First-principles data

Calculations on strontium replacing hafnium in ferroelectric orthorhombic HfO2 (total magnetic moment 1 μB for q = +1 and 0 μB for q = 0) with r2SCAN (remark: the same atoms are lower as another defect; from an extrapolated curve; such values missed their lab check) yield a reorganisation energy λ for q = +1, starting at the q = 0 equilibrium geometry of 0.80 eV and an electron–phonon coupling strength (Huang–Rhys factor) in charge state +1, from the geometry of charge state 0 of 24.

Calculations on a pair made of an oxygen vacancy and hafnium replacing gallium in monoclinic Ga2O3 (Ga site of CN 6 (mean Ga–O 2.00 Å) plus O site of CN 4 (mean O–Ga 2.01 Å), net spin 1 μB at charge +2, 0 μB at charge +1, metastable at charges +2 and +1) with HSE06 (remark: one charge is never the lowest (negative U); the pair isn't bound at some charges; such values missed their lab check) yield a reorganisation energy λ for q = +2, starting at the q = +1 equilibrium geometry of 1.22 eV, an electron–phonon coupling strength (Huang–Rhys factor) in charge state +2, from the geometry of charge state +1 of 45, an effective phonon energy ħΩ in charge state +2, along the +2/+1 configuration coordinate of 22 meV, a reorganisation energy λ for q = +1, starting at the q = +2 equilibrium geometry of 1.22 eV, an electron–phonon coupling strength (Huang–Rhys factor) in charge state +1, from the geometry of charge state +2 of 40 and an effective phonon energy ħΩ in charge state +1, along the +2/+1 configuration coordinate of 26 meV.

With HSE06, we obtain for Ge on Ga's site next to a vacancy of N in wurtzite GaN in P63mc (net spin 1 μB at charge +1 and 0 μB at charge 0) (remark: such values missed their lab check) a reorganisation energy λ for q = +1, starting at the q = 0 equilibrium geometry of 0.59 eV, an electron–phonon coupling strength (Huang–Rhys factor) in charge state +1, from the geometry of charge state 0 of 17, an effective phonon energy ħΩ in charge state +1, along the +1/0 configuration coordinate of 29 meV, a reorganisation energy λ for q = 0, starting at the q = +1 equilibrium geometry of 0.59 eV, an electron–phonon coupling strength (Huang–Rhys factor) in charge state 0, from the geometry of charge state +1 of 17 and an effective phonon energy ħΩ in charge state 0, along the +1/0 configuration coordinate of 30 meV.

Calculations on a pair made of an indium vacancy and silicon replacing gallium in InGaZnO4 in P2/m (ordered-cation cell, In site, coordination number 6 (O), d_avg = 2.19 Å, M = 2 μB (q = +2), M = 1 μB (q = +1)) with HSE06 (remark: the same atoms are lower as another defect; from an extrapolated curve; such values missed their lab check) yield a reorganisation energy λ for q = +2, starting at the q = +1 equilibrium geometry of 1.04 eV and an electron–phonon coupling strength (Huang–Rhys factor) in charge state +2, from the geometry of charge state +1 of 33.

Calculations on silver replacing gallium in GaP (total magnetic moment 3 μB for q = +1 and 2 μB for q = 0) with r2SCAN (remark: the spin is unsure; a lower electronic state was found; one charge would lose its carrier to a band; such values missed their lab check) yield a reorganisation energy λ for q = +1, starting at the q = 0 equilibrium geometry of 0.11 eV, an electron–phonon coupling strength (Huang–Rhys factor) in charge state +1, from the geometry of charge state 0 of 6.2, an effective phonon energy ħΩ in charge state +1, along the +1/0 configuration coordinate of 15 meV, a reorganisation energy λ for q = 0, starting at the q = +1 equilibrium geometry of 0.12 eV, an electron–phonon coupling strength (Huang–Rhys factor) in charge state 0, from the geometry of charge state +1 of 6.5 and an effective phonon energy ħΩ in charge state 0, along the +1/0 configuration coordinate of 16 meV.

With DD-r2SCAN, we obtain for interstitial H in zinc-blende ZnS in F-43m (net spin 0 μB at charge +1 and 1 μB at charge 0) (remark: a lower electronic state was found; one charge is never the lowest (negative U); such values missed their lab check) a reorganisation energy λ for q = +1, starting at the q = 0 equilibrium geometry of 3.21 eV.

Calculations on antimony replacing zinc in ZnO (total magnetic moment 1 μB for q = +2 and 0 μB for q = +1) with DD-r2SCAN (remark: one charge is never the lowest (negative U); such values missed their lab check) yield a reorganisation energy λ for q = +2, starting at the q = +1 equilibrium geometry of 0.93 eV, an electron–phonon coupling strength (Huang–Rhys factor) in charge state +2, from the geometry of charge state +1 of 33, an effective phonon energy ħΩ in charge state +2, along the +2/+1 configuration coordinate of 24 meV, a reorganisation energy λ for q = +1, starting at the q = +2 equilibrium geometry of 0.81 eV, an electron–phonon coupling strength (Huang–Rhys factor) in charge state +1, from the geometry of charge state +2 of 25 and an effective phonon energy ħΩ in charge state +1, along the +2/+1 configuration coordinate of 27 meV.

Calculations on nickel replacing yttrium in cubic Y2O3 (Y site surrounded by 6 O atoms averaging 2.28 Å away, m_tot(q = +2) = 1 μB, m_tot(q = +1) = 0 μB, q = +2 not in its ground-state configuration) with DD-r2SCAN (remark: the same atoms are lower as another defect; such values missed their lab check) yield a reorganisation energy λ for q = +2, starting at the q = +1 equilibrium geometry of 0.81 eV, an electron–phonon coupling strength (Huang–Rhys factor) in charge state +2, from the geometry of charge state +1 of 27, an effective phonon energy ħΩ in charge state +2, along the +2/+1 configuration coordinate of 22 meV, a reorganisation energy λ for q = +1, starting at the q = +2 equilibrium geometry of 1.06 eV, an electron–phonon coupling strength (Huang–Rhys factor) in charge state +1, from the geometry of charge state +2 of 33 and an effective phonon energy ħΩ in charge state +1, along the +2/+1 configuration coordinate of 26 meV.

Calculations on Sb on Hf's site in HfZrO4 in Pc (net spin 1 μB at charge -2 and 0 μB at charge -3, in a metastable form at charge -3) with HSE06 (remark: one charge is never the lowest (negative U); the same atoms are lower as another defect; from an extrapolated curve; such values missed their lab check) yield a reorganisation energy λ for q = -3, starting at the q = -2 equilibrium geometry of 1.42 eV and an electron–phonon coupling strength (Huang–Rhys factor) in charge state -3, from the geometry of charge state -2 of 56.

Calculations on a pair made of the hydrogen interstitial and zinc replacing aluminum in AlN (total magnetic moment 0 μB for q = 0 and 1 μB for q = -1, metastable configuration at q = 0) with HSE06 (remark: one charge is never the lowest (negative U); from an extrapolated curve; such values missed their lab check) yield a reorganisation energy λ for q = -1, starting at the q = 0 equilibrium geometry of 3.50 eV.

Calculations on a pair made of an arsenic vacancy and sulfur replacing arsenic in GaAs (total magnetic moment 0 μB for q = +2 and 1 μB for q = +1) with DD-r2SCAN (remark: one charge is never the lowest (negative U); the pair isn't bound at some charges; such values missed their lab check) yield a reorganisation energy λ for q = +2, starting at the q = +1 equilibrium geometry of 0.58 eV and a reorganisation energy λ for q = +1, starting at the q = +2 equilibrium geometry of 0.53 eV.

With r2SCAN, we obtain for La on Al's site in alpha-Al2O3 in R-3c (net spin 1 μB at charge +1 and 0 μB at charge 0) (remark: from an extrapolated curve; such values missed their lab check) a reorganisation energy λ for q = +1, starting at the q = 0 equilibrium geometry of 0.60 eV and an electron–phonon coupling strength (Huang–Rhys factor) in charge state +1, from the geometry of charge state 0 of 9.0.